Simulation summary

| Formula | Symmetry | Method | Result |
|---|---|---|---|
| PbOs2O2Cl6 | Immm | HSE06 hybrid DFT | calculated least direct gap 1.96 eV |
| MnCrSnCl6 | Cc | r²SCAN+U+rVV10 | sizes of spin moments (with spin-orbit coupling, Mn) 4.47 μB; sizes of spin moments (with spin-orbit coupling, Cr) 3.44 μB |
| La4InSbN | Cmcm | r²SCAN+rVV10 | states at the Fermi level per eV per atom of its element (La 5d) 0.83; states at the Fermi level per eV per atom of its element (La 4f) 0.10; states at the Fermi level per eV per atom of its element (In 5s) 0.020; states at the Fermi level per eV per atom of its element (In 5p) 0.59; states at the Fermi level per eV per atom of its element (Sb 5s) 0.008; states at the Fermi level per eV per atom of its element (Sb 5p) 0.089 |
| SrCu5Ga2 | Immm | r2SCAN meta-GGA | formation energy -0.1 eV/atom |
| CuAg2Zn | P4mm | r2SCAN meta-GGA | wavelength (dip in reflectance) 400 nm; reflectance (dip in reflectance) 33 % |
| Ca5LaGa6 | Cmmm | r2SCAN meta-GGA | electrons per atom (filled shells, Ga 4p) 2.5; band centre from the Fermi level (filled shells, Ga 4p) -1.47 eV |
| KMo3S3 | P63/m | r²SCAN+rVV10 | quadrupole coupling size (Mo) 3.60 MHz; highest NQR line (Mo) 0.975 MHz; field gradient Vzz (S) -2.79 ×10²¹ V/m²; field gradient's asymmetry (S) 0.09; quadrupole coupling size (S) 4.69 MHz; highest NQR line (S) 2.35 MHz |
| Mg3Pd12Te | P4/mmm | r2SCAN meta-GGA | formation energy -0.4 eV/atom |
| Ta4FeCo | I422 | r2SCAN meta-GGA | shear modulus 72.3 GPa; Young's modulus 195 GPa; Poisson ratio 0.35; density 14.9 g/cm³; hydrostatic bulk modulus 212 GPa; universal anisotropy index 0.04 |
| Li2UNpN4 | I-4m2 | r²SCAN shifted to the HSE06 gap | calculated onset above band gap 0.07 eV; onset of direct absorption at 10 per μm 2.20 eV; direct absorption at 589 nm 1.6 per μm; efficiency of an ideal solar cell 0.5 μm thick by direct absorption 20.1 % |
| V2Zn2Ga | Cmcm | r2SCAN meta-GGA | magnetic moment 0.0 μB/atom |
| GdNi | Cmcm | r2SCAN meta-GGA | interband ε2 (3 eV) 13; interband ε2 (5 eV) 5.9 |